Computed values

- bilayer of a-Al2O3 on top of a-SiO2, O atom (bonded to 3 Al at 1.77 to 1.86 Å; 2.4 Å from the defect's centre; 2.9 Å into the amorphous Al2O3 from the interface) at an O vacancy (charge -2; 5.2 Å into the amorphous Al2O3 from the interface) in a stack: HSE06 hybrid DFT (remark: one small model of the interface) O IAO charge (ground state) -0.89 e